HSEsol gives a two-dimensional (2D) nanosheet of CdGeBrCl5 (remark: doubtful: it includes the strain energy of another functional's geometry) a mixing enthalpy ΔH_mix with respect to CdGeBr6 and CdGeCl6 in the same 2D structure of 1.313 meV atom⁻¹.